First-principles data

Formula, Symmetry, Case, Method, Remark, Result
TiCd2, P6/mmm, -, MACE-MPA-0 (machine-learned potential), -, formation energy per atom 0.08 eV per atom
TaGe, I41md, -, SCAN, -, atomic volume 17.4 Å^3/atom
NbV3S10, Pm, -, r2SCAN meta-GGA, doubtful: it includes the strain energy of another functional's geometry, formation energy per atom -0.72 eV per atom
NaLi3O2, P-4m2, -, DFT (PBEsol), -, atomic volume 9.7 Å^3/atom
BeAg2GeTe4, I-42m, -, DFT (PBEsol), -, atomic volume 28.0 Å^3/atom
BaMg2AgZn, I4mm, -, vdW-DF, -, N(E) within ~0.2 eV of EF 0.696 states/eV per atom
Ga2BAs3, I-4m2, (001) in-plane biaxial strain of +1.5%, r2SCAN meta-GGA, -, energy relative to the unstrained structure 4.272 meV/atom; average in-plane stress (tensile positive) 2.275 GPa
Y2SiMoO8, I-4, (001) in-plane biaxial strain of -1.2%, DFT (PBEsol), without LO-TO splitting, highest Γ-point phonon frequency 886 cm⁻¹
Ga2AlNP2, Imm2, (001) in-plane biaxial strain of -1%, HSE06 hybrid DFT, -, calculated energy band gap 1.09 eV
Cd3HgZn2Te6, P3m1, under 1 GPa, PET-OMat-S (machine-learned potential), without LO-TO splitting, highest Γ-point phonon frequency 181 cm⁻¹
Ag2CdSnSTe3, Cm, -, DFT (PBEsol), -, formation energy per atom -0.19 eV per atom
Hg2Cd2SeTe3, Amm2, -, DFT (PBEsol), without LO-TO splitting, highest Γ-point phonon frequency 169 cm⁻¹
PbMgSeTe, R3m, -, DFT (PBEsol), -, calculated energy band gap 0.44 eV
NbPt2Al, P4/mmm, -, SevenNet-0 (machine-learned potential), -, formation energy per atom -0.83 eV per atom
CaCdCu4O6, Pmm2, "+3% equibiaxial strain in (100), other strain components zero", r2SCAN meta-GGA, -, N(E) within ~0.4 eV of EF 0.296 states/eV per atom; average in-plane stress (tensile positive) 4.353 GPa
TiPtS3Se, P3m1, (0001) in-plane biaxial strain of +0.8%, HSE06+D3(BJ), -, calculated energy band gap 0.52 eV
CaSr4, R-3m, -, DFT (PBEsol), -, c33 34.96 GPa; c44 6.54 GPa; Drude plasma energy ħω_p averaged over directions 2.158 eV; intraband plasma energy for polarisation parallel to the basal plane 2.073 eV; unscreened plasma frequency along c 2.318 eV; direction-averaged ρλ 33.75 10⁻¹⁶ Ω m²
MgHgZn2S4, R3m, +2.4% biaxial strain in the (0001) plane, HSE06 hybrid DFT, -, lattice parameter along the a axis 4.054 Å; lattice parameter c 38.38 Å; crystallographic density Dx 4.413 g/cm^3; mean NN distance 2.406 Å; smallest first-neighbour distance of magnesium 2.455 Å; distance from Mg to its farthest first-shell neighbor 2.463 Å
HfZrSe3Te, P3m1, -0.75% axial strain in the [1-100] direction, r²SCAN+D3(BJ), -, frequency of the lowest Γ-point optical mode (negative values denote imaginary frequencies) 21.65 cm⁻¹
SBr, Aea2, under 6 GPa, r²SCAN+D3(BJ), without LO-TO splitting, highest Γ-point phonon frequency 555 cm⁻¹
TaV3Pt4Al4, P-43m, -, r2SCAN meta-GGA, doubtful: the gap is so narrow that the bands may be inverted, harmonic mean of the directional hole effective masses 0.220 m₀
YScIn2N4, Cmmm, -, MACE-MPA-0 (machine-learned potential), -, bulk modulus K 170 GPa
InAsS4, I-4, -, DFT (PBEsol), -, formation energy per atom -0.20 eV per atom
PtSe2Br6, P-1, -, rVV10, without LO-TO splitting, highest Γ-point phonon frequency 254 cm⁻¹